monoclinic Pb2CdS2Se [Cm, no. 8], +3% biaxial strain in the (001) plane; r2SCAN; longest Pb bond length in the first coordination shell 3.514 angstrom; (001) out-of-plane strain -2.893 %